Calculations on Ru incorporated on the Rh sublattice (site 2 of 3) in La2Rh4NiAs3 [#21] (1 out of 12) with r²SCAN yield a substitution energy of 0.3 eV.

With HSE, we obtain for LaCu2GaGe [#107] a density of states within about 0.4 eV of the Fermi level of 0.304 states/eV per atom.

With GGA-PBEsol, we obtain for Ni substituting for Si (site 4 of 6) in Ru5Co3Ge2Si6 [P4mm] (8.33% Ni) a density of states within about 0.4 eV of the Fermi level of 0.510 states/eV per atom, a net spin moment of the cell of 0.000 μB and a largest spin moment on one atom of 0.000 μB.

With PBE0, we obtain for Cd2SnBr6 [#12] a computed widest gap near the Fermi level of 3.796 eV and a computed gap between filled and empty levels of 3.796 eV.

Calculations on Mg5Sn2(010) [#72] (14.1 Å slab) with HSE yield a work function of 3.7 eV.

With MACE-MPA-0 (machine-learned potential), we obtain for Y incorporated on the Ba sublattice in BaCa2Mg [#12] (1 out of 8) a substitution energy of 0.2 eV.

Calculations on a (001) film of SrCuSn2 (about 9 Å thick, with Al for the outermost Sn) with GGA-PBEsol yield a mean distance to the nearest neighbour of 2.751 Å, a height between the outermost atoms of 6.924 Å and a distance from a replaced site to the nearest atom of the rest of the film of 2.379 Å.

Calculations on Ga incorporated on the In sublattice in InAl3As4 [#25] (1 out of 4) with HSE yield a computed widest gap near the Fermi level of 2.043 eV and a computed gap between filled and empty levels of 2.043 eV.

With HISS, we obtain for Y5ScCu4(110) [#123] (9.7 Å slab) a computed band gap of 0.0 eV.

Calculations on a (101)-oriented film of Zr3Fe2Au (≈9-Å-thick layer, indices in the ordered crystal's lattice basis) with HSE yield a computed band gap of 0.0 eV.

With DFT-LDA, we obtain for sodium aurate(100) [#63] (5.4 Å slab) (remark: doubtful: it includes the strain energy of another functional's geometry) a surface energy of 0.4 J/m².

Calculations on Ge substituting for Al in Hf2RhAl3 [R-3m] (16.7% Ge) with HSE03 yield a density of states within about 0.4 eV of the Fermi level of 0.561 states/eV per atom.